Calculated properties

Compound & Space group & Functional & Electron mean free path λ (300 K) [nm] \\
\hline
Ga1 Os2 V1 & Fm3̄m, cubic & phonons alone in PBEsol, at 300 K & 8.7 \\
LiGe & P4/mmm & phonons alone in PBEsol, at 300 K & 9.6 \\
Al2 Os2 Si1 & I4/mmm, tetragonal & phonons alone in PBEsol, at 300 K & 20.4 \\
L12 ThRh₃ & - & phonons alone in PBEsol, at 300 K & 7.6 \\